With DFT (r2SCAN), we obtain for monoclinic Pd4AuIn (C2/m) (under an applied pressure of 6 GPa) (remark: without LO-TO splitting) a highest phonon wavenumber at q = 0 (without LO–TO splitting) of 210 1/cm.

Calculations on tetragonal MgCu4P2 (P42/mnm) with DFT (r2SCAN) yield a ΔHf of -0.26 eV atom⁻¹.

With DFT (r2SCAN), we obtain for cubic Ru4AlSn3 (Im-3m) an atomic volume of 15.7 Å³/atom.

Calculations on SnGe2S6 (C2/c) with GLLB-SC yield an electron band mass of 0.51 m0.

Calculations on rhombohedral YZrP2 (R-3m) with DFT (r2SCAN) yield an atomic volume of 20.4 Å³/atom.

Calculations on tetragonal RhPdZnAl (P4mm) with BEEF-vdW yield a DOS within ~0.2 eV of EF of 0.367 states/eV per atom, a ⟨vF⟩ of 5.426 10⁵ m/s, a polarization-averaged intraband plasma energy of 5.292 eV, an ab-plane unscreened plasma frequency of 5.518 eV, a mean ρ0 × λ over crystal directions of 13.46 10⁻¹⁶ Ω m² and a product of resistivity and electron mean free path in the ab plane of 12.52 10⁻¹⁶ Ω m².

With hybrid DFT (HSE06), we obtain for trigonal Al2BP3 (P3m1) (+3% strain along [0001], no Poisson relaxation) a theoretical Eg (direct) of 2.138 eV.

Calculations on tetragonal LuAgO (P4/nmm) with HISS yield an atomic volume of 17.9 Å³/atom.

With EV93, we obtain for orthorhombic Na3Li3H4At2 (C222) (remark: doubtful) an electron band mass of 0.79 m0.

With hybrid DFT (HSE06), we obtain for orthorhombic Li6ZrSn (Amm2) a theoretical band gap Eg of 0.00 eV.

With rVV10, we obtain for monoclinic Ga2AlTe3 (C2/m) (ε_[010] = +2.4%, uniaxial) an atomic volume of 31.9 Å³/atom.

With MS-B86bl, we obtain for RuB2 (Pmmn) a ΔHf of -0.27 eV atom⁻¹.